* a-C:H network whose H atomic fraction is 36% (represented by C₉₆H₅₄), one CO molecule: PBE0-D3(BJ) on r²SCAN+rVV10 geometries (remark: not checked against measurements; the glass is a bond-switching model; for the intact gas, which may also react with the glass) insertion energy at the most favorable site (from the gas phase, negative when bound, median across 5 cells) -0.31 eV